First-principles data

compound & case & functional & remark & result \\
\hline
amorphous SiO2 with 4.1 OH per 100 Å² of surface & reaction O-H* + Ru(EtCp)(NC4H4) → O-Ru(EtCp)* + pyrrole (Ru(EtCp)(NC4H4) = (ethylcyclopentadienyl)(pyrrolyl)ruthenium) at a full inhibitor layer of acetic acid (bound by AcOH + OH* → C2H3O2* + H2O; 3.4 per nm²), less one molecule per cell,, 1.45 nm² surface unit cell & optB88-vdW//r2SCAN+rVV10 & not checked against measurements; one patch of a glass that a learned potential made; the slab has a lower form & transition-state energy (relative to the separated reactants) -0.08 eV; activation barrier (from the adsorbed state) 1.23 eV; shift of the transition-state energy by the inhibitor (inhibited less uninhibited surface, each at its best site) 0.70 eV; reaction energy (from the separated reactants to the adsorbed products) -0.30 eV; reaction energy (from the separated reactants to the separated products) 0.37 eV \\
amorphous Al2O3 with 7.2 OH per 100 Å² of surface & reaction O-H* + MoCl5 → O-MoCl4* + HCl at a full inhibitor layer of hexanethiol (bound by HexSH + OH* → C6H13S* + H2O; 4.5 per nm²), 1.11 nm² surface unit cell & optB88-vdW//r2SCAN+rVV10 & not checked against measurements; from a constrained structure, not a true saddle; one patch of a glass that a learned potential made; the slab has a lower form & transition-state energy (relative to the separated reactants) 1.54 eV; activation barrier (from the adsorbed state) 2.26 eV; shift of the transition-state energy by the inhibitor (inhibited less uninhibited surface, each at its best site) 2.77 eV \\